Computed values

* rutile titanium dioxide, cobalt incorporated on the titanium sublattice (Co_Ti), charge +2, spin 3/2, about Cs symmetry, nucleus: Ti with 6 O at 1.82 to 2.17 Å, 2.17 Å from the atom with the most spin: DD-PBE0 on HSE06 geometries (remark: hardly checked against measurements for such a metal; a lower, rearranged state exists) ⁴⁷Ti Fermi contact term a_iso 1.55 MHz, ⁴⁷Ti anisotropic hyperfine coupling b (A∥ = a + 2b) -0.07 MHz